DFT results

Compound  Space group  System  Method  Remark  Formation energy from the elements [eV/atom]
LaTa₂Fe₃  P4/mmm  ferromagnetic  DFT-r2SCAN  doubtful: it includes the strain energy of another functional's geometry  0.20
TaWMo₂C₄  P3m1  -  DFT-PBEsol  -  -0.25
Hf₅ZrS₃  R3  -  rVV10  -  -1.05
MoGe  Pnma  -  PET-MAD-S 1.6 (machine-learned potential)  -  -0.01
SnGeSi2O8  Pm  -  DFT-PBEsol  -  -2.20
Co6Mn5Fe  C2/m  -  DFT-PBEsol  doubtful  0.02
Fe₂Pt₄SeS₃  Cm  -  r²SCAN+rVV10  -  -0.13
ScCa₂TaO₆  Fm3̄m  -  TPSS  -  -3.13
CdHgSeTe  Pmm2  -  DFT-r2SCAN  -  -0.42
K₂GeI₆  I4/m  -  DFT-PBEsol  -  -0.96
Ge2H12Ga2N2  P21/c  -  DFT (LDA)  doubtful: it includes the strain energy of another functional's geometry  -0.24
AgNi₆Au  P4/mmm  -  DFT-r2SCAN  doubtful: it includes the strain energy of another functional's geometry  0.19
Cr₃As  Pm3̄n  -  RPA@r²SCAN  -  -0.12
Ba₂IrScO₆  Fm3̄m  -  DFT (LDA)  doubtful  -2.83
Hf₂TaMoS₈  P3m1  -  rVV10  -  -1.26
Rh₂Al₃  P3̄m1  -  PET-OMat-S (machine-learned potential)  -  -0.83
In5AlAs4Sb2  Pmm2  -  LAK  doubtful: it includes the strain energy of another functional's geometry  -0.37
Sr₄Sb₂O  I4mm  -  SCAN  -  -1.77
MnFeCo₃Ni₃  P4mm  -  DFT (LDA)  doubtful: it includes the strain energy of another functional's geometry  0.02
Si4AsN3O2  P1  P1 order with 42% unlike pairs  DFT-HSE06  -  -1.32
Al₂SSeTe  P1  ordered P1 structure with 62% unlike-atom pairs  MS2  doubtful: it includes the strain energy of another functional's geometry  -0.85
PbOsF₆  R3̄m  -  DFT-r2SCAN  -  -2.14
ordered ZrSe₁.₂₅S₀.₇₅  Pm  -  optB86b-vdW  doubtful: it includes the strain energy of another functional's geometry  -1.50
Ta3Ni2  I4/mmm  -  MACE-MPA-0 (machine-learned potential)  -  -0.20
Cd₂WNbN₄  P6̄m2  -  PET-OMat-S (machine-learned potential)  -  -0.15
Hf₂ZrNi₄Ge₂Si₂  Immm  -  DFT-PBEsol  -  -0.89
BaSrZr₂O₆  Pmma  ordered Pmma structure with 67% unlike-atom pairs  LAK  doubtful: it includes the strain energy of another functional's geometry  -3.64
Pt₄PdFe₇  P1̄  -  DFT-PBEsol  -  -0.07
Ti2AlRuN4  P-6m2  -  MS-PBEl  -  -0.59
W₂MoCo₂Si₄  P3m1  -  DFT-r2SCAN  -  0.02
CaAgBi  P6₃/mmc  -  DFT-PBEsol  -  -0.54
Pd₄Zn₃Al  I4/mmm  -  DFT-r2SCAN  -  -0.67